Calculations on the gas-phase dissociation HfI(NMe2)2 → Hf(NMe2)2 + I with B2GP-PLYP-D3(BJ)//ωB97X-D3(BJ) (remark: not checked against measurements) yield a bond dissociation energy at 0 K of 3.83 eV.
With r²SCAN-D4//ωB97X-D3(BJ), we obtain for the reaction HSCH2CH2SH(g) → CH2CH2SH(g) + SH(g) (parent molecule: 1,2-ethanedithiol) (remark: not checked against measurements) a bond dissociation energy at 0 K of 2.88 eV.
Calculations on the gas-phase dissociation PH2(OtBu) → PH(OtBu) + H with B2GP-PLYP-D3(BJ)//ωB97X-D3(BJ) (remark: not checked against measurements) yield a bond dissociation energy at 0 K of 3.14 eV.
Calculations on the gas-phase dissociation Ta(NEtMe) → Ta + NEtMe with r²SCAN-D4//ωB97X-D3(BJ) (remark: not checked against measurements; an atom's spin-orbit lowering may be too small) yield a bond dissociation energy at 0 K of 3.67 eV.
Calculations on the gas-phase dissociation Te(OH)(OiPr) → Te(OiPr) + OH with B2GP-PLYP-D3(BJ)//ωB97X-D3(BJ) (remark: not checked against measurements) yield a bond dissociation energy at 0 K of 2.80 eV.
Calculations on the gas-phase dissociation GeCl3(OMe) → GeCl2(OMe) + Cl with B2GP-PLYP-D3(BJ)//ωB97X-D3(BJ) (remark: not checked against measurements) yield a bond dissociation energy at 0 K of 3.87 eV.
With ωB97M-V//ωB97X-D3(BJ), we obtain for gas-phase OsF homolysis to Os and F (remark: not checked against measurements; includes a large, rough spin-orbit shift) a bond dissociation energy at 0 K of 4.36 eV.
With B2GP-PLYP-D3(BJ)//ωB97X-D3(BJ), we obtain for the dissociation of B2(OH)4 into HOB(OH)B(O)OH and H in the gas phase (parent molecule: tetrahydroxydiboron) (remark: not checked against measurements) a bond dissociation energy at 0 K of 4.57 eV.
With ωB97M-V//ωB97X-D3(BJ), we obtain for the gas-phase dissociation Sn(GeH3)Cl3 → SnCl3 + GeH3 (remark: not checked against measurements) a bond dissociation energy at 0 K of 2.62 eV.
Calculations on the gas-phase dissociation ZnMe(Me-amd) → ZnMe + Me-amd (Me-amd: N,N'-dimethylacetamidinato) with r²SCAN-D4//ωB97X-D3(BJ) (remark: not checked against measurements) yield a bond dissociation energy at 0 K of 3.46 eV.
With ωB97M-V//ωB97X-D3(BJ), we obtain for the dissociation of SiHCl2Br into SiHClBr and Cl in the gas phase (remark: not checked against measurements) a bond dissociation energy at 0 K of 4.73 eV.
Calculations on the gas-phase dissociation SnCl2(OMe) → SnCl2 + OCH3 with B2GP-PLYP-D3(BJ)//ωB97X-D3(BJ) (remark: not checked against measurements) yield a bond dissociation energy at 0 K of 1.28 eV.